Calculated properties

Within DFT-r2SCAN, Dy16O23(O2) (P1) (remark: 4f moments left out) is found to have a magnetic moment per atom of 0.00 μB per atom.

Within r2SCAN+rVV10, Cd2Zn2PSe2Br (Pc) is found to have a magnetic moment per atom of 0.00 μB per atom.

Within DFT-HSE06, Cu₂GaAlTe₄ (#82) is found to have a magnetic moment per atom of 0.00 μB per atom.

Within DFT-r2SCAN, YGe4 (P-3m1) is found to have a magnetic moment per atom of 0.00 μB per atom.